According to r²SCAN+rVV10, the etch step (*O)3SiCl + HCl(g) + H2O(g) → (*O)2SiCl2 + *OH + H2O(g) (HCl breaking the Si-O back bond, with H2O as the proton's relay) on hydroxylated α-cristobalite SiO2(101) (4.9 OH/nm², single silanols) (1.63 nm² cell) has a zero-point energy difference, transition state minus isolated reactants of 0.16 eV and a ZPE(separated products) − ZPE(separated reactants) of 0.12 eV.